DFT results

RPBE on rescaled PBEsol geometries predicts that the manganese impurity atom on the (110) facet of W (Im$\bar{3}$m, No. 229) (Mn atom adsorbed at the step, Mn–Mn spacing 8.2 Å along it, steps running along [1$\bar{1}$1] between 11.6 Å terraces on non-reconstructed vicinal (5 4 $\bar{1}$)) has a Mn site moment, m(Mn) of 3.5 μB.
PBEsol predicts that the manganese impurity atom on the (111) facet of Ir (Fm$\bar{3}$m, No. 225) (fcc-site adsorption of atomic Mn on the terrace, line density 1 per 8.1 Å of step, non-reconstructed (332) vicinal face with close-packed B steps (triangular risers), 12.5 Å terrace width) has a Mn site moment, m(Mn) of 3.8 μB.